DFT results

DFT-HSE06 run on tetragonal IrCuIn₄ in No. 123, neutral Ir vacancy defect, simulation box of 24 atoms finished: density of states within about 0.4 eV of the Fermi level = 0.380 states/eV per atom
DFT-r2SCAN run on tantalum diselenide, Sb incorporated on the Ta sublattice in a sheet, substitution level 1/12 finished: work function = 5.6 eV
DFT-HSE06 run on monoclinic CsCaMnCl₆ in No. 5 finished: volume = 34 Å³ per atom
PET-OMAD-S (machine-learned potential) run on hexagonal Sc₆MoAs₂ in No. 189 finished: shear modulus (Hill average) = 41.14 GPa, Young's modulus (Hill average) = 105.5 GPa, elastic constant C11 = 132.0 GPa, elastic constant C12 = 65.25 GPa, elastic constant C13 = 58.33 GPa, elastic constant C33 = 105.5 GPa
TASK run on CdI2 in P-3m1, sheet, 1 layer finished: calculated band gap = 3.7 eV; vs observed: bulk CdI2 (phase not stated): band gap = 3.5 eV
r²SCAN+SOC run on YScGa in Pnma finished: formation energy = -0.6 eV per atom
DFT-r2SCAN run on orthorhombic MnAlF₅ in No. 63, Ga incorporated on the Al sublattice, substitution level 1/6 finished: lattice constant a = 3.612 Å, lattice constant b = 9.907 Å, lattice constant c = 9.526 Å, mean distance from the doped site to its 6 nearest neighbours = 1.874 Å, change in volume per atom = 1.191 %
DFT-HSE06 run on Cd3ZnSe2Te2 in Amm2, neutral Zn-on-Te antisite, 32-atom cell finished: calculated widest gap near the Fermi level = 1.129 eV, calculated gap between filled and empty levels = 1.129 eV
DFT-PBEsol run on (11-20) hexagonal GdCuGe surface in No. 194, 6.3 Å thick layer finished: density of states within about 0.2 eV of the Fermi level = 0.827 states/eV per atom, spin polarisation near the Fermi level = 5.27 %, largest spin moment on one atom = 7.049 μB
DFT-PBEsol run on trigonal MoCrC₂ in No. 164, neutral C vacancy defect (site 1 of 2), simulation box of 32 atoms finished: density of states within about 0.4 eV of the Fermi level = 0.513 states/eV per atom
DFT-r2SCAN run on ZrSe₂Cl₂, F incorporated on the Cl sublattice in a sheet, 8.33% F substitution finished: electron affinity = 4.3 eV
PET-OMAD-S (machine-learned potential) run on orthorhombic BaAu₂SiSe₄ in No. 23, Sn incorporated on the Si sublattice, substitution level 1/4 finished: substitution energy = 0.4 eV